Calculated properties

r2SCAN+rVV10 predicts that a loss peak (mostly the O-H stretch of hydrogen-bonded OH bonded to Si and Ta) in the infrared difference spectrum (after less before, reacting groups only, field normal to the surface, 20 cm-1 line width) of the step Ta-O-H* + HfCl4 → Ta-O-HfCl3* + HCl (earlier: TaCl5 binds at O-H and loses Cl as HCl, then H2O replaces the grafted group's Cl with OH, releasing HCl (four times)) on hydroxylated α-cristobalite SiO$_{2}$(101) (single silanols, 4.9 OH/nm²) (cell area 1.6 nm²) (remark: not checked against measurements; the product may have lower forms) has an IR band strength lost per cell, taken as that of one line with the same peak amplitude of 120 km/mol.
r2SCAN+rVV10 predicts that a loss peak (mostly the scissor of NH2 bonded to Si) in the infrared difference spectrum (after less before, reacting groups only, field normal to the surface, 20 cm-1 line width) of the step N-H* + Hf(NMe2)4 → N-Hf(NMe2)3* + HNMe2 on β-Si$_{3}$N$_{4}$(10$\bar{1}$0) surface terminated with 4.5 NH$_{2}$ and 4.5 NH per nm² (cell area 1.3 nm²) (remark: not checked against measurements; the product may have lower forms) has an IR band strength lost per cell, taken as that of one line with the same peak amplitude of 77 km/mol.
r2SCAN+rVV10 gives a loss peak (mostly the O-H stretch of hydrogen-bonded OH bonded to two Zr) in the infrared difference spectrum (after less before, reacting groups only, field normal to the surface, 20 cm-1 line width) of the step O-H* + O-HfCl3* → (O)2HfCl2* + HCl (earlier: HfCl4 binds at O-H and loses Cl as HCl) on hydroxylated m-ZrO$_{2}$($\bar{1}$11) (4.5 μ-OH per nm²) (cell area 1.3 nm²) (remark: not checked against measurements; the product may have lower forms) an IR band strength lost per cell, taken as that of one line with the same peak amplitude of 52 km/mol.
r2SCAN+rVV10 gives a loss peak (mostly the O-H stretch of hydrogen-bonded OH bonded to two Hf) in the infrared difference spectrum (after less before, reacting groups only, field normal to the surface, 20 cm-1 line width) of the step N-H* + HfCl4 → N-HfCl3* + HCl on aminated m-HfO$_{2}$(001) (bridging NH$_{2}$: 3.8 nm⁻², bridging OH: 3.8 nm⁻²) (cell area 1.1 nm²) (remark: not checked against measurements; the product may have lower forms) an IR band strength lost per cell, taken as that of one line with the same peak amplitude of 4.7 km/mol.
r2SCAN+rVV10 gives a loss peak (mostly the scissor of NH2 bonded to Ga) in the infrared difference spectrum (after less before, reacting groups only, field normal to the surface, 20 cm-1 line width) of the step N-H* + HfCl4 → N-HfCl3* + HCl on saturated GaN(10$\bar{1}$0) with one Ga–NH$_{2}$ bond per topmost Ga and one N–H bond per topmost N (cell area 1.0 nm²) (remark: not checked against measurements; the product may have lower forms) an IR band strength lost per cell, taken as that of one line with the same peak amplitude of 37 km/mol.
r2SCAN+rVV10 predicts that a loss peak (mostly the symmetric C-H stretch of CH3 bonded to O) in the infrared difference spectrum (after less before, reacting groups only, field normal to the surface, 20 cm-1 line width) of the step OMe* → H2C=O* + H* (earlier: OMe is adsorbed alone) on bare Ru(0001) (1.0 nm² cell) (remark: not checked against measurements; the product may have lower forms) has an IR band strength lost per cell, taken as that of one line with the same peak amplitude of 22 km/mol.
r2SCAN+rVV10 gives a loss peak (mostly the O-H stretch of hydrogen-bonded OH bonded to Ga and In) in the infrared difference spectrum (after less before, reacting groups only, field normal to the surface, 20 cm-1 line width) of the step O-H* + WF6 → O-WF5* + HF on a-InGaZnO$_{4}$ terminated by OH at an areal density of 6.9 nm⁻² (cell area 1.2 nm²) (remark: not checked against measurements; one small patch, and a learned potential made the glass; the product may have lower forms) an IR band strength lost per cell, taken as that of one line with the same peak amplitude of 9.2 km/mol.
r2SCAN+rVV10 gives a loss peak (mostly the antisymmetric C-H stretch of CH3 bonded to N) in the infrared difference spectrum (after less before, reacting groups only, field normal to the surface, 20 cm-1 line width) of the step NMe2* → MeN=CH2* + H* (earlier: NMe2 is adsorbed alone) on clean Mo(110) (cell area 1.1 nm²) (remark: not checked against measurements; the product may have lower forms) an IR band strength lost per cell, taken as that of one line with the same peak amplitude of 1.9 km/mol.